| formula | case | functional | remark | TS energy shift, covered minus clean surface, gas-referenced [eV] |
|---|---|---|---|---|
| reaction CH3OH* → CH3* + OH* on Ru(0001) precovered with 1.3 dmbd per nm² | 1.59 nm² cell, dmbd: 2,3-dimethylbutadiene | r2SCAN+rVV10//rev-vdW-DF2 | the same calculation in rev-vdW-DF2 missed its lab check on clean surfaces' barriers; only an estimate, as no saddle converged; the clean surface's cell may differ in width | -0.46 |